r2SCAN+D3(BJ)-ATM run on orthorhombic Mo₂ZrB₄ (Immm) finished: volume = 10.2 Å³/atom